Simulation summary

| crystal | space group | method | worst-axis resistivity scaling figure of merit ρ$_{0}$ × λ [×10⁻¹⁶ Ω m²] |
|---|---|---|---|
| AsBMg$_{2}$Pd$_{6}$ | P-1, No. 2 | DFT-r2SCAN | 25.6 |